Computed values

| Compound | Space group | System | Method | Remark | Result |
|---|---|---|---|---|---|
| NiCuAl3 | P3m1 | species: Al, start: crystal | PBEsol | - | energy liberated by reaction with solid Al 0.02 eV per Al atom; first-step mass gain due to Al uptake 26.6 % |
| TiTa₂InB₄ | Pmmm | - | r²SCAN | the crystal is unstable | energy liberated by reaction with solid Al 1.29 eV per Al atom |
| HfNiSi | Pnma | - | r²SCAN | - | energy liberated by reaction with solid Al 0.42 eV per Al atom; first-step mass gain due to Al uptake 5.1 % |
| Ba5Sb3Br | P63/mcm | species: Al, start: crystal | r2SCAN+rVV10 | - | energy liberated by reaction with solid Al 0.00 eV per Al atom; first-step mass gain due to Al uptake 0.0 % |
| Y₂InAs₂ | P4/nmm | - | r²SCAN | - | energy liberated by reaction with solid Al 0.00 eV per Al atom; first-step mass gain due to Al uptake 0.0 % |
| NiZnAl₂ | P4₂/mnm | - | r²SCAN | the crystal is unstable | energy liberated by reaction with solid Al 0.27 eV per Al atom |